{"compound": "rhombohedral AlGaN2", "space_group": "R-3m", "method": "PET-MAD-S 1.6+D3(BJ) (machine-learned potential)", "atomic volume [Å³/atom]": 9}
{"compound": "orthorhombic Al2Ba3Si2", "space_group": "Immm", "system": "+3% biaxial strain in the (010) plane, other dimensions held", "method": "PBEsol", "mean nearest-neighbor separation [Å]": 2.980, "d_min(Si–first shell) [Å]": 2.580, "maximum distance from Si to its first-shell neighbors [Å]": 2.580}
{"compound": "tetragonal Al2YLaO6", "space_group": "P4/mmm", "system": "+1.6% uniaxial strain along [001]", "method": "PBEsol", "mean transverse strain ε_trans [%]": -0.385}
{"compound": "tetragonal Al5Rh2Ru3", "space_group": "P4/mmm", "system": "+2% biaxial strain in the (100) plane, other dimensions held", "method": "vdW-DF-cx", "remark": "doubtful: it includes the strain energy of another functional's geometry", "total energy per atom referenced to zero strain [meV per atom]": 10.96}
{"compound": "trigonal CoPtNi", "space_group": "P3m1", "method": "PBEsol", "remark": "not the ground state; doubtful", "atomic volume [Å³/atom]": 12}
{"compound": "tetragonal VW4N5", "space_group": "I4/m", "method": "LDA", "net spin moment [Bohr magnetons per atom]": 0.2}
{"compound": "cubic perovskite barium titanium oxide", "system": "+1% uniaxial strain along [111]", "method": "PBEsol", "remark": "doubtful", "harmonic average of the effective mass of holes over crystal directions [m₀]": 1.132}
{"compound": "monoclinic FeKSe2", "space_group": "C2/c", "method": "PBEsol", "calculated Eg^dir [eV]": 0.491}